DFT results

When the 119Sn Mössbauer spectrum of BaRh2GaSn (I4mm) is calculated with DFT (r2SCAN), the Sn IS vs. CaSnO3 or SnO2 is 1.89 mm/s, the quadrupole splitting ΔE_Q of Sn is -0.25 mm/s, the V_zz at the Sn nucleus is 2.97 ×10²¹ V/m² and the EFG asymmetry (Sn) is 0.00.